KLiV2O6 (Fdd2) by r2SCAN -> D_calc 2.17 g/cc, E_compound − E_competing phases 54 meV atom⁻¹, cohesive energy 5.37 eV per atom
Sr2LaSbO6 (P2_1/c, no. 14) by r2SCAN -> calculated band-gap energy 4.49 eV
NiAl(BO3)2 (P-1, no. 2) by r2SCAN+U -> D_calc 4.14 g/cc
NaLaEuF6 (P3, no. 143) by HSE06 -> electronic band gap at the HSE06 level 3.22 eV
MgPt(CN)6 (Fm-3m) by r2SCAN+rVV10 -> D_calc 2.09 g/cc, cohesive energy 5.82 eV per atom
TlFe(SeO4)2 (P-3m1, no. 164) by r2SCAN -> max. atomic moment 3.94 Bohr magnetons, magnetisation μ_0M 0.00 T, energy of the lowest non-ferromagnetic order relative to the ferromagnetic state -14.5 meV per magnetic atom
LiLa2VO6 (P2_1/c, no. 14) by PBE -> E_f -2.92 eV per atom
CaEuBe3O5 (P3, no. 143) by r2SCAN -> atomic volume 11.8 A^3/atom
Heusler Co2ZnGe by PBE -> atomic volume 11.9 A^3/atom
Co2Ge3Se4S4 (I-4, no. 82) by r2SCAN -> maximum altermagnetic spin splitting 0.47 eV, mean altermagnetic spin-splitting energy ⟨ΔE⟩ 0.121 eV, energy of the lowest non-altermagnetic order relative to the lowest altermagnetic order 0.3 meV per magnetic atom
Sr2TaVO6 (C2/m, no. 12) by r2SCAN+U -> atomic volume 12.5 A^3/atom
Th6Mn23-type Hf6Co23 by r2SCAN -> atomic volume 12.8 A^3/atom
potassium hexafluorobromate (R-3m, no. 166) by r2SCAN+rVV10 -> magnetic moment per atom 0.00 μB per atom
Ba8SiAs4Te4 (F-43m, no. 216) by r2SCAN+rVV10 -> E_f -1.52 eV per atom
YMn2Si2 (I4/mmm, no. 139), double counting: fixed, kelvin: 600 by PBEsol+DMFT at 600 K with a fixed double counting -> magnetic-ion character at the poorer band edge in DMFT, set to 0 if gapless or if a wide band determines the gap 0.0 %, mean long-time local moment on manganese in dynamical mean-field theory 2.1 Bohr magnetons
Sr2AuH3 (P-3m1, no. 164) by r2SCAN -> calculated E_g (direct) 2.53 eV
TaCo2Ir (P4/mmm, no. 123) by r2SCAN -> D_calc 15.67 g/cc, E_compound − E_competing phases 11 meV atom⁻¹, cohesive energy 6.45 eV per atom, DOS at E_F 0.56 per eV per atom
PaCo2Si2 (I4/mmm) by r2SCAN -> calculated band-gap energy 0.00 eV
Rb2AgNiF6 (I4/mmm) by r2SCAN+U -> calculated E_g (direct) 0.43 eV
CrIrF6 (R-3, no. 148) by r2SCAN+U -> D_calc 6.29 g/cc, E_compound − E_competing phases 10 meV atom⁻¹
β-Na2ThF6 by HSE06 -> calculated E_g (direct) 9.23 eV
Sc3Ni2CdAl3 (P-6, no. 174) by r2SCAN -> shear modulus of elasticity 55 GPa, Young's modulus E 139 GPa
Cs2KRhF6 (Fm-3m, no. 225) by r2SCAN -> E_f -2.66 eV per atom
V2O5 (P-3m1) by r2SCAN -> E_f -2.42 eV per atom [experimental value: V2O5 (Pmmn): formation enthalpy = -380.6 kcal/mol (298 K)]
Lu7Cr5O18 (P2_1/c, no. 14) by r2SCAN+U -> E_f -3.28 eV per atom
MgV6O7 (R3m, no. 160) by r2SCAN+U -> atomic volume 10.0 A^3/atom
copper manganite (Imma, no. 74) by r2SCAN -> E_f -1.67 eV per atom
Cu7Sb2S9 (C2, no. 5) by PBE -> D_calc 4.57 g/cc, E_compound − E_competing phases -1 meV atom⁻¹, cohesive energy 3.43 eV per atom, DOS at E_F 0.33 per eV per atom
titanium(II) sulfide (P6_3/mmc, no. 194), no spin by PBE -> D_calc 4.47 g/cc, cohesive energy 5.61 eV per atom, DOS at E_F 0.70 per eV per atom [experimental value: TiS (P63/mmc): density = 4.46 g/cm³]
TbZrNiSb4 (Pmm2) by r2SCAN -> atomic volume 23.6 A^3/atom
MoSBr (F-43m), start: r²SCAN by GW (G₀W₀@r2SCAN) -> calculated band-gap energy 1.76 eV
LaCuBi2 (P4/nmm, no. 129), compare: mixture by PBEsol against the same mixture -> PBEsol decomposition energy ΔE_decomp (compound minus competing-phase mixture) -50 meV atom⁻¹